First-principles data

compound	space group	system	functional	adsorption energy of whole NH3 by a learned potential, which relaxed the structures [eV]
Mo6Fe3NiN2	P21	(100) surface	PET-MAD	-1.23
CaLaNi2Si2	P-3m1	(10-12) surface	PET-MAD	-0.82